Calculated properties

wurtzite GaN with Sb on 25% of the cation sites, stress-free, one quasi-random Ga36Sb12N48 cell by r²SCAN (remark: the same calculation in r2SCAN+rVV10 missed its lab check) -> ε<sub>∞</sub>,⊥ 7.98, ε<sub>∞</sub> parallel to c 8.42
wurtzite AlN co-doped with Ga (12.5% of cation sites) and Y (12.5% of cation sites), zero pressure, one Al<sub>36</sub>Ga<sub>6</sub>Y<sub>6</sub>N<sub>48</sub> SQS by HSE (remark: the same calculation in r2SCAN+rVV10 missed its lab check) -> ε<sub>∞</sub>,⊥ 4.59, ε<sub>∞</sub> parallel to c 4.72
Sc-substituted wurtzite AlN (20.8% cation-site substitution), zero pressure, one Al<sub>38</sub>Sc<sub>10</sub>N<sub>48</sub> SQS by r2SCAN+rVV10 (remark: this method missed its lab check) -> ε<sub>∞</sub>,⊥ 4.69, ε<sub>∞</sub> parallel to c 4.90
wurtzite AlN co-doped with Ca (16.7% of cation sites) and Zr (16.7% of cation sites), (0001) film, equibiaxial strain +1%, one SQS realization, cell contents Al<sub>32</sub>Ca<sub>8</sub>Zr<sub>8</sub>N<sub>48</sub> by LDA (remark: the same calculation in r2SCAN+rVV10 missed its lab check) -> ε<sub>∞</sub>,⊥ 5.57, ε<sub>∞</sub> parallel to c 5.78
wurtzite GaN co-doped with Zn (8.33% of cation sites) and Si (8.33% of cation sites), zero pressure, one Ga<sub>40</sub>Zn<sub>4</sub>Si<sub>4</sub>N<sub>48</sub> SQS by HSE (remark: the same calculation in r2SCAN+rVV10 missed its lab check) -> ε<sub>∞</sub>,⊥ 5.04, ε<sub>∞</sub> parallel to c 5.20
wurtzite ZnO with Li on 8.33% of the cation sites and Al on 8.33% of the cation sites, stress-free, one quasi-random Zn40Li4Al4O48 cell by HSE (remark: the same calculation in r2SCAN+rVV10 missed its lab check) -> ε<sub>∞</sub>,⊥ 3.53, ε<sub>∞</sub> parallel to c 3.59
wurtzite GaN with Be on 18.8% of the cation sites and compensating vacancies on 6.25% of the N sites, stress-free, one quasi-random Ga39Be9N45 cell by GGA-PBEsol (remark: the same calculation in r2SCAN+rVV10 missed its lab check) -> ε<sub>∞</sub>,⊥ 5.72, ε<sub>∞</sub> parallel to c 5.88
wurtzite Al<sub>0.75</sub>Sc<sub>0.25</sub>N with 8.33% of the anions replaced by P, zero pressure, one Al<sub>36</sub>Sc<sub>12</sub>P<sub>4</sub>N<sub>44</sub> SQS by GGA-PBEsol (remark: the same calculation in r2SCAN+rVV10 missed its lab check) -> ε<sub>∞</sub>,⊥ 5.82, ε<sub>∞</sub> parallel to c 6.35
wurtzite GaN with B on 4.17% of the cation sites, (0001) film at -3% biaxial strain, one quasi-random Ga46B2N48 cell by r2SCAN+rVV10 (remark: this method missed its lab check) -> ε<sub>∞</sub>,⊥ 5.18, ε<sub>∞</sub> parallel to c 5.61
wurtzite-type AlN with In substituting 8.33% of the cations in c-axis-oriented columns, supercell of Al<sub>44</sub>In<sub>4</sub>N<sub>48</sub>, σ<sub>ij</sub> = 0 for all components by GGA-PBEsol (remark: the same calculation in r2SCAN+rVV10 missed its lab check) -> ε<sub>∞</sub>,⊥ 4.76, ε<sub>∞</sub> parallel to c 5.00
wurtzite AlN with Lu on 33.3% of the cation sites, stress-free, one quasi-random Al32Lu16N48 cell by GGA-PBEsol (remark: the same calculation in r2SCAN+rVV10 missed its lab check) -> ε<sub>∞</sub>,⊥ 5.48, ε<sub>∞</sub> parallel to c 5.70
wurtzite GaN co-doped with Mg (8.33% of cation sites) and Nb (4.17% of cation sites), zero pressure, one Ga<sub>42</sub>Mg<sub>4</sub>Nb<sub>2</sub>N<sub>48</sub> SQS by HSE (remark: the same calculation in r2SCAN+rVV10 missed its lab check) -> ε<sub>∞</sub>,⊥ 5.18, ε<sub>∞</sub> parallel to c 5.33
La-substituted wurtzite GaN (33.3% cation-site substitution), (0001) film, equibiaxial strain -2%, one SQS realization, cell contents Ga<sub>32</sub>La<sub>16</sub>N<sub>48</sub> by r2SCAN+rVV10 (remark: this method missed its lab check) -> ε<sub>∞</sub>,⊥ 6.86, ε<sub>∞</sub> parallel to c 6.99
wurtzite AlN co-doped with B (4.17% of cation sites) and Lu (4.17% of cation sites), zero pressure, one Al<sub>44</sub>B<sub>2</sub>Lu<sub>2</sub>N<sub>48</sub> SQS by HSE (remark: the same calculation in r2SCAN+rVV10 missed its lab check) -> ε<sub>∞</sub>,⊥ 4.27, ε<sub>∞</sub> parallel to c 4.43
wurtzite ZnO with 2.08% of the anions replaced by Se, supercell of Zn<sub>48</sub>O<sub>47</sub>Se, σ<sub>ij</sub> = 0 for all components by HSE (remark: the same calculation in r2SCAN+rVV10 missed its lab check) -> ε<sub>∞</sub>,⊥ 3.81, ε<sub>∞</sub> parallel to c 3.88
wurtzite GaN co-doped with Zn (16.7% of cation sites) and Ta (8.33% of cation sites), zero pressure, one Ga<sub>36</sub>Zn<sub>8</sub>Ta<sub>4</sub>N<sub>48</sub> SQS by LDA (remark: the same calculation in r2SCAN+rVV10 missed its lab check) -> ε<sub>∞</sub>,⊥ 6.21, ε<sub>∞</sub> parallel to c 6.45
wurtzite AlN co-doped with Zn (8.33% of cation sites) and Sn (8.33% of cation sites), zero pressure, one Al<sub>40</sub>Zn<sub>4</sub>Sn<sub>4</sub>N<sub>48</sub> SQS by r2SCAN+rVV10 (remark: this method missed its lab check) -> ε<sub>∞</sub>,⊥ 4.56, ε<sub>∞</sub> parallel to c 4.83
Y-substituted wurtzite Al<sub>0.67</sub>Sc<sub>0.33</sub>N (16.7% cation-site substitution), (0001) film, equibiaxial strain -1%, one SQS realization, cell contents Al<sub>24</sub>Sc<sub>16</sub>Y<sub>8</sub>N<sub>48</sub> by GGA-PBEsol (remark: the same calculation in r2SCAN+rVV10 missed its lab check) -> ε<sub>∞</sub>,⊥ 5.89, ε<sub>∞</sub> parallel to c 6.14
Be-substituted wurtzite ZnO (41.7% cation-site substitution), zero pressure, one Zn<sub>28</sub>Be<sub>20</sub>O<sub>48</sub> SQS by r²SCAN (remark: the same calculation in r2SCAN+rVV10 missed its lab check) -> ε<sub>∞</sub>,⊥ 3.62, ε<sub>∞</sub> parallel to c 3.71
wurtzite ZnO with Li on 25% of the cation sites and Ga on 25% of the cation sites, stress-free, one quasi-random Zn24Li12Ga12O48 cell by r2SCAN+rVV10 (remark: this method missed its lab check) -> ε<sub>∞</sub>,⊥ 3.82, ε<sub>∞</sub> parallel to c 3.89
wurtzite AlN co-doped with Mg (16.7% of cation sites) and Hf (16.7% of cation sites), (0001) film, equibiaxial strain +3%, one SQS realization, cell contents Al<sub>32</sub>Mg<sub>8</sub>Hf<sub>8</sub>N<sub>48</sub> by LDA (remark: the same calculation in r2SCAN+rVV10 missed its lab check) -> ε<sub>∞</sub>,⊥ 5.20, ε<sub>∞</sub> parallel to c 5.58
wurtzite ZnO with Li on 25% of the cation sites and Al on 25% of the cation sites, stress-free, one quasi-random Zn24Li12Al12O48 cell by GGA-PBEsol (remark: the same calculation in r2SCAN+rVV10 missed its lab check) -> ε<sub>∞</sub>,⊥ 3.82, ε<sub>∞</sub> parallel to c 3.90
In-substituted wurtzite Ga<sub>0.75</sub>Sc<sub>0.25</sub>N (12.5% cation-site substitution), zero pressure, one Ga<sub>30</sub>Sc<sub>12</sub>In<sub>6</sub>N<sub>48</sub> SQS by LDA (remark: the same calculation in r2SCAN+rVV10 missed its lab check) -> ε<sub>∞</sub>,⊥ 6.22, ε<sub>∞</sub> parallel to c 6.43
Mg-substituted wurtzite ZnO (66.7% cation-site substitution), (0001) film, equibiaxial strain -2%, one SQS realization, cell contents Mg<sub>32</sub>Zn<sub>16</sub>O<sub>48</sub> by GGA-PBEsol (remark: the same calculation in r2SCAN+rVV10 missed its lab check) -> ε<sub>∞</sub>,⊥ 3.46, ε<sub>∞</sub> parallel to c 3.56
Lu-substituted wurtzite AlN (33.3% cation-site substitution), (0001) film, equibiaxial strain 0%, one SQS realization, cell contents Al<sub>32</sub>Lu<sub>16</sub>N<sub>48</sub> by GGA-PBEsol (remark: the same calculation in r2SCAN+rVV10 missed its lab check) -> ε<sub>∞</sub>,⊥ 5.48, ε<sub>∞</sub> parallel to c 5.70
wurtzite AlN co-doped with Zn (25% of cation sites) and Ti (25% of cation sites), zero pressure, one Al<sub>24</sub>Zn<sub>12</sub>Ti<sub>12</sub>N<sub>48</sub> SQS by HSE (remark: the same calculation in r2SCAN+rVV10 missed its lab check) -> ε<sub>∞</sub>,⊥ 5.36, ε<sub>∞</sub> parallel to c 5.58
wurtzite AlN co-doped with Mg (8.33% of cation sites) and Si (8.33% of cation sites), (0001) film, equibiaxial strain +2%, one SQS realization, cell contents Al<sub>40</sub>Mg<sub>4</sub>Si<sub>4</sub>N<sub>48</sub> by LDA (remark: the same calculation in r2SCAN+rVV10 missed its lab check) -> ε<sub>∞</sub>,⊥ 4.54, ε<sub>∞</sub> parallel to c 4.74
wurtzite Al0.67Sc0.33N with In on 8.33% of the cation sites, stress-free, one quasi-random Al28Sc16In4N48 cell by r²SCAN (remark: the same calculation in r2SCAN+rVV10 missed its lab check) -> ε<sub>∞</sub>,⊥ 5.12, ε<sub>∞</sub> parallel to c 5.38
wurtzite AlN with In on 16.7% of the cation sites, with the dopants filling whole columns along c, stress-free, Al40In8N48 cell by LDA (remark: the same calculation in r2SCAN+rVV10 missed its lab check) -> ε<sub>∞</sub>,⊥ 4.88, ε<sub>∞</sub> parallel to c 5.10
wurtzite GaN co-doped with Mg (16.7% of cation sites) and Zr (16.7% of cation sites), (0001) film, equibiaxial strain +2%, one SQS realization, cell contents Ga<sub>32</sub>Mg<sub>8</sub>Zr<sub>8</sub>N<sub>48</sub> by LDA (remark: the same calculation in r2SCAN+rVV10 missed its lab check) -> ε<sub>∞</sub>,⊥ 6.27, ε<sub>∞</sub> parallel to c 6.43
wurtzite GaN co-doped with Mg (8.33% of cation sites) and Zr (8.33% of cation sites), zero pressure, one Ga<sub>40</sub>Mg<sub>4</sub>Zr<sub>4</sub>N<sub>48</sub> SQS by GGA-PBEsol (remark: the same calculation in r2SCAN+rVV10 missed its lab check) -> ε<sub>∞</sub>,⊥ 6.10, ε<sub>∞</sub> parallel to c 6.31
wurtzite ZnO co-doped with Na (4.17% of cation sites) and Al (4.17% of cation sites), zero pressure, one Zn<sub>44</sub>Na<sub>2</sub>Al<sub>2</sub>O<sub>48</sub> SQS by HSE (remark: the same calculation in r2SCAN+rVV10 missed its lab check) -> ε<sub>∞</sub>,⊥ 3.61, ε<sub>∞</sub> parallel to c 3.66